Calculated properties

With r2SCAN+D3(BJ), we obtain for SnPt3S4Se2Te2 [P1] a mean distance from Sn to its 6 nearest neighbours of 2.668 Å.
With HSE, we obtain for SnPb₂SSeTe [Amm2] a mean distance from Sn to its 6 nearest neighbours of 3.096 Å.
With HSE, we obtain for TiSn₃O₈ [C222] a mean distance from Sn to its 6 nearest neighbours of 2.052 Å.
Calculations on Hf₃SnS₈ [P2] with r²SCAN yield a mean distance from Sn to its 6 nearest neighbours of 2.572 Å and a mean distance from Hf to its 6 nearest neighbours of 2.538 Å.